crystal, symmetry, case, functional, remark, mean electron effective mass [electron masses], experimental value
ordered Sn₀.₂₅Ge₀.₇₅Se, "Pm, monoclinic", -, DFT-r2SCAN, -, 0.23, -
tin hafnium oxide (SnHf₃O₈), "P3m1, trigonal", +0.5% (0001) biaxial strain, DFT (LDA), -, 1.08, -
Mg2SnGeO6, R3, -, rSCAN, -, 0.32, -
ZnAl2Se4, I-42m, -, DFT-PBE, -, 0.18, -
14H-SiC, -, at 7.5 GPa, DFT-PBE, -, 0.47, SiC (phase not stated) at ambient pressure: electron mass = 0.6 m_e
potassium lanthanum hafnium oxide (KLaHf₂O₆), "Amm2, orthorhombic", -, DFT-PBE, -, 0.63, -
strontium hafnium titanium oxide (Sr₂HfTiO₆), "P4/mmm, tetragonal", "uniaxial [100] strain of +1%, laterally clamped", GLLB-SC, -, 0.90, -
barium strontium titanium oxide (Ba₂SrTi₃O₉), "P3̄m1, trigonal", -1% strain applied along the [112̄0] axis, vdW-DF2, -, 0.61, -
Hf₂ZrS₂Se₄, "Cm, monoclinic", -, DFT (LDA), doubtful, 0.51, -
GeSi₂N₄, "Pm, monoclinic", "(001) plane strained biaxially by +3%, remaining dimensions unchanged", GFN1-xTB (tight binding), -, 0.74, -
Mg₅S₃SeTe, "Imm2, orthorhombic", -, DFT-r2SCAN, -, 0.28, -
mercury cadmium zinc telluride (HgCdZnTe₃), "P3m1, trigonal", -, GLLB-SC, -, 0.03, -